First-principles data

With transition-state theory on r2SCAN+rVV10, we obtain for the reaction OH* → O* + H* (ligand's decomposition on a metal; following H2O → OH* + H) on bare Co(0001) (0.84 nm² cell) (remark: not checked against measurements) a log10 of k in 1/s for the activated step at a temperature of 100 °C of -0.5, a log10 of k in 1/s for the activated step at a temperature of 200 °C of 2.3, a log10 of k in 1/s for the activated step at a temperature of 300 °C of 4.2 and a log10 of k in 1/s for the activated step at a temperature of 400 °C of 5.5.
With CCSD(T) with measured sublimation enthalpies and rev-vdW-DF2's formation energy of the solid, we obtain for the reaction 3 RhF6(g) + 17/2 SiH3N(CH3)2(g) → Rh3Si4(s) + 9/2 SiF4(g) + 17/2 HN(CH3)2(g) + 17/2 H2(g) an enthalpy of reaction at 298 K of -59.88 eV.
With RPA@PBEsol//r2SCAN+rVV10, we obtain for RuO4 on chlorine-terminated monoclinic HfO2(-111) with terminal and bridging Cl densities of 2.3 and 6.9 per nm² (coverage 0.76 per nm², intact) (remark: not checked against measurements) an adsorption energy (negative if bound) of -0.31 eV.
With ωB97M-V/SMD//B3LYP-D4, we obtain for H2PO4⁻-mediated Si–N bond breaking in the Si(NH2)(OH)2-NH2 cluster model of silicon nitride in water (3 further explicit waters, etchant at 1 mol/L, associative path) (remark: this method missed its lab check) a complexation free energy at 25 °C (reactant complex minus separated reactants) of 9.9 kJ mol⁻¹, a G(TS1) − G(separated reactants) for Si–O formation at 25 °C of 27.7 kJ mol⁻¹, a free energy of intermediate 1 (adduct) at 25 °C with respect to the separated reactants of 21.3 kJ mol⁻¹, a Gibbs energy ΔG of transition state 2 (transfer of hydrogen) relative to the infinitely separated reactants at 25 °C of 27.2 kJ mol⁻¹, a relative Gibbs energy of the adduct INT2 (25 °C, separated reactants as zero) of -25.8 kJ mol⁻¹ and a G_rel of the 3rd TS (Si-N bond-breaking step, T = 25 °C, zero at isolated reactants) of -17.8 kJ mol⁻¹.